Simulation summary

B4PSb3 [Amm2, No. 38] by PBE -> theoretical smallest direct gap 0.572 eV
Ba2MgB6O12 [R-3, No. 148] by HSE06@PBE -> theoretical smallest direct gap 7.264 eV
VNbO5 [Pm, No. 6], +1.6% biaxial strain in the (001) plane by r2SCANh -> theoretical smallest direct gap 2.357 eV
Al3NO3 [R-3m, No. 166] by LDA -> theoretical smallest direct gap 4.373 eV
Mg2TiGeO6 [R3, No. 146], +3.6% biaxial strain in the (0001) plane by PBEsol -> theoretical smallest direct gap 2.910 eV
HfSnO4 [P4/mmm, No. 123], at 8 GPa by PBEsol -> theoretical smallest direct gap 0.946 eV
ScLuO3 [P3m1, No. 156] by B3LYP -> theoretical smallest direct gap 6.043 eV
yttrium orthoaluminate [R3m, No. 160], on the lattice of ScAlO3 by HSE06 -> theoretical smallest direct gap 5.493 eV
CaMg2Sb2 [P-3m1, No. 164], on the lattice of CaMg2Bi2 by GW (G₀W₀@PBE) -> theoretical smallest direct gap 1.951 eV
TiGe2O6 [C2] by HSE03 -> theoretical smallest direct gap 5.793 eV
Hf2N2S [Immm, No. 71] by r2SCAN -> theoretical smallest direct gap 2.132 eV
GeBi2S2Te2 [R3m, No. 160] by vdW-DF-cx -> theoretical smallest direct gap 0.578 eV